crystal	space group	system	functional	result
HgZn₂Se₃ (mercury zinc selenide)	Cc	(1 0 1) surface plane	r2SCAN+rVV10	surface energy 0.46 J/m²
2H-AgAlO₂	-	V_O×, O-rich conditions	r2SCAN	formation energy 5.04 eV